compound  space group  functional  formation energy referenced to the Pm phases of In$_5$AlP$_4$Sb$_2$ and In$_5$AlAs$_4$Sb$_2$ [meV atom⁻¹]
In$_5$AlAs$_2$P$_2$Sb$_2$  #6  PBEsol  2.330